DFT-r2SCAN run on Nb2Ru2CN (Imma) (remark: doubtful) finished: energy of mixing from NbRuN and NbRuC in the P4/nmm structure = 0.640 meV/atom